crystal & space group & system & method & remark & result \\
\hline
FeB4 & No. 58 & (0 1 0) slab, 7.9 Å thick film & DFT-LDA & doubtful & work function φ 6.05 eV \\
zircon-type YPO4 & - & (1 1 0) slab, 7.3 Å thick film & DFT-LDA & - & electron affinity (EA) 3.01 eV \\